thermal ALD of TiSi2 on Si-terminated C54-TiSi2(111) from Ti(CH3CH(CH3)O)4, then SiH4, doses: 10 Pa for 2 s then 100 Pa for 10 s, with 5 s purges
functional: a mean-field microkinetic model on RPBE//rev-vdW-DF2 (worse than guessing on published processes)
remark: this model missed its lab check; the model has no sink for the precursor's carbon, so any that stays limits growth; saturation is unsure, as dense layers rebuild the surface; no growth of TiSi2; that may be false, as this functional puts deposition too far uphill
net Si loading per cycle at T = 100 °C: 0.00 atoms/nm²
net Ti loading per cycle at T = 100 °C: 0.00 atoms/nm²
net Si loading per cycle at T = 200 °C: 0.00 atoms/nm²
net Ti loading per cycle at T = 200 °C: 0.00 atoms/nm²
net Si loading per cycle at T = 300 °C: 0.00 atoms/nm²
net Ti loading per cycle at T = 300 °C: 0.00 atoms/nm²